DFT results

otherwise H-covered Si(001)-2×1, reaction GeH2(g) → GeH2* (addition to dangling bonds; the Ge atom bridges the two sites) at the two atoms of one dimer (bare Si and bare Si), 2.36 nm² cell / r2SCAN+rVV10 (remark: one of the step's bonds has already formed) / ΔZPE_ads before reaction: 0.10 eV